Task: estimate the HSE06-D3(BJ) on r²SCAN+rVV10 geometries result for a free-standing 1H-WSe2 monolayer with one top-face Se monovacancy and a single Ar atom on the sheet (remark: r2SCAN+rVV10 missed its lab check on the few such cases measured; bonds of the sheet break open; new bonds form within the sheet; an electronic state is unsure; partly strain, at r2SCAN+rVV10's lattice constant).
Answer: overall permeation barrier measured from the well inside the opening 6.49 eV